Computed values

AlH(CH3)2Br* dissociation to Al(CH3)2Br* + H* on the (110) face of the γ phase of TiAl, Al-terminated by harmonic transition-state theory on r2SCAN+rVV10//rev-vdW-DF2 (remark: the same calculation in rev-vdW-DF2 missed its lab check on barriers; the saddle has no imaginary mode on a rigid slab; the slab's lower magnetic state isn't used) → log10 of the backward rate constant in s⁻¹ (300 °C, per site at unit coverages) 7.7
Ge4Se3S (space group P-1, triclinic), chromium interstitial, chemically ordered alloy, elemental reservoirs (Δμi = 0 for all species) by HSE06 (remark: a lower state may be missing; a hybrid suits this metal reservoir poorly; not checked against measurements) → formation energy with Fermi level in mid gap 0.85 eV, most stable charge with Fermi level in mid gap 1 e, formation energy with Fermi level at valence band top (charge +2) -0.56 eV, formation energy with Fermi level at valence band top (charge +1) 0.11 eV, formation energy with Fermi level at valence band top (charge 0) 1.08 eV
GeAsSe (space group Pnna, orthorhombic), silicon interstitial by r2SCAN+rVV10 with HSE06 band edges (remark: a charge may not be stable; a lower state may be missing; an unsure finite-size correction) → transition level above valence band (+4/+2) 0.04 eV, transition level below conduction band (+4/+2) 2.23 eV
α-cristobalite SiO2(101) with 4.9 NH2 per nm², band of the rock of NH2 bonded to Hf and Si (2 modes per cell) at the reacting site after the step N-H* + Hf(NEtMe)4 → N-Hf(NEtMe)3* + HNEtMe, 1.6 nm² cell by PBEsol (remark: not checked against measurements; one of several forms of this termination; the product may have lower forms; less sure, as it couples to atoms that were held; rough, from few k-points) → infrared intensity (per cell, summed over both in-plane directions) 130 km/mol
amorphous InGaZnO4 generated with a cooling rate of 3 K/ps, O atom (bonded to 1 In and 2 Ga; 3.52 Å from the defect) at interstitial H (charge +1; as a hydroxyl; nearest metals Ga at 2.3 Å, In at 2.5 Å, In at 2.8 Å, In at 3.1 Å and Zn at 3.2 Å) by HSE06 on r2SCAN geometries (remark: such values missed their lab check; a learned potential made the glass) → quadrupole coupling C_Q of ¹⁷O 5.19 MHz
the reaction Rh(CH3NC(CH3)NCH2)* → Rh* + CH3NC(CH3)NCH2* on Al/Rh-terminated RhAl(110) by rev-vdW-DF2 (remark: this method missed its lab check; an earlier saddle may be higher) → activation barrier from the adsorbed reactant 0.34 eV
gaseous Zr(NEt2)4, name: tetrakis(diethylamido)zirconium by ωB97M-V//ωB97X-D3(BJ) → N 2p share of the orbital emptied by vertical ionization 74 %, H 1s share of the orbital emptied by vertical ionization 12 %, C 2p share of the orbital emptied by vertical ionization 7 %, Zr 4d share of the orbital emptied by vertical ionization 4 %, root-mean-square radius of the orbital emptied by vertical ionization 2.0 Å
Co at the Σ3(111)[1-10] coherent twin boundary in fcc Cu, on Cu sites, solute coverage 3.01 atoms/nm² by PBEsol + Landauer transport (remark: the same calculation in r2SCAN missed its lab check on pure metals' clean boundaries; the solute hardly binds there; the solute's site lies off the boundary plane; the functionals differ widely on the added resistance; what a magnetic solute adds depends strongly on the functional; may not be converged) → specific resistance of one spin channel alone (spin up) 0.165 fΩ m², specific resistance of one spin channel alone (spin down) 1.11 fΩ m²
monoclinic diarsenic triselenide, silicon incorporated on the arsenic sublattice, Wyckoff site 4e with 3 Se neighbors at an average distance of 2.42 Å, chemical potentials set to those of the pure elements by rev-vdW-DF2 with HSE06 band edges (remark: not checked against measurements) → formation energy with Fermi level in mid gap 0.22 eV, most stable charge with Fermi level in mid gap 1 e
hydroxylated m-ZrO2(-111) with 4.5 bridging OH/nm², reaction O-H* + Ru(tmm)(CO)3 → O-Ru(CO)3(tmm·H)* (Ru(tmm)(CO)3 = tricarbonyl(trimethylenemethane)ruthenium) at a full inhibitor layer of aniline (bound by aniline + OH* → C6H6N* + H2O; 2.3 per nm²), 1.33 nm² surface unit cell by optB88-vdW//r2SCAN+rVV10 (remark: not checked against measurements) → reaction energy (from the separated reactants to the adsorbed products) -0.02 eV
c-[C(C(CH3)2)CHCHC(CH2)CHCH]* → c-[C(C(CH2)(CH3))CHCHC(CH2)CHCH]* + H* on Ru(0001) by optB88-vdW//rev-vdW-DF2 (remark: not checked against measurements) → reaction energy (each species adsorbed separately) -0.34 eV
magnesium aluminium oxide spinel, chromium interstitial, optimal growth conditions for doping, Cr at 0 eV on a chemical-potential scale where the pure element is 0 by r2SCAN with HSE06 band edges (remark: a lower state may be missing; an unsure finite-size correction; not checked against measurements) → formation energy with Fermi level at valence band top (charge +4) -7.43 eV, formation energy with Fermi level at valence band top (charge +3) -6.95 eV, formation energy with Fermi level in mid gap 3.82 eV
CuZr2 (space group C2/m, monoclinic), relaxed using the r2SCAN functional, b the shortest axis and a the longest by PBEsol + Boltzmann transport with a constant mean free path (remark: not checked against measurements) → transverse orbital magnetoresistance Δρ/ρ (averaged over three axes, with field times mean free path at 100 T nm) 2.0 %, transverse orbital magnetoresistance Δρ/ρ (averaged over three axes, with field times mean free path at 1000 T nm) 52 %, longitudinal orbital magnetoresistance Δρ/ρ (averaged over three axes, with field times mean free path at 100 T nm) 1.2 %, longitudinal orbital magnetoresistance Δρ/ρ (averaged over three axes, with field times mean free path at 1000 T nm) 29 %
amorphous InZnO_x (In/Zn = 1/3), O atom (bonded to 1 In and 3 Zn; 3.40 Å from the defect) at an O vacancy (charge +2; the missing O was bonded to 2 In and 2 Zn; nearest metals In at 2.2 Å, Zn at 2.5 Å, Zn at 2.5 Å, In at 2.7 Å and In at 3.2 Å) by LAK on r2SCAN geometries (remark: such values missed their lab check; a learned potential made the glass) → quadrupole coupling C_Q of ¹⁷O 3.90 MHz
amorphous In-Ga-Zn-O (In:Ga:Zn = 2:1:1), In atom (bonded to 5 O; 3.30 Å from the defect) at an O vacancy holding two H (charge +2; as one H on metal and a hydroxyl; the missing O was bonded to 3 In and 1 Zn; nearest metals Zn at 1.8 Å, In at 2.1 Å, In at 2.4 Å, In at 2.4 Å and Ga at 3.8 Å) by r2SCAN (remark: not checked against measurements; a learned potential made the glass; without the cell's charged background, about 0.2 eV higher per unit of positive charge; with the core hole its sign may differ) → initial-state In 1s binding-energy shift (relative to its element's mean in the defect-free film) 0.25 eV, initial-state In 1s binding-energy shift (relative to the same atom without the defect) 0.09 eV
SiH3(NiPr2) adsorbed on amorphous Al2O3 with 7.2 OH per nm², coverage 0.90 per nm², intact by RPBE-D3//r2SCAN+rVV10 (remark: not checked against measurements; one small patch, and a learned potential made the glass; the surface is metastable, as it has a lower form) → adsorption energy (negative if bound) -0.96 eV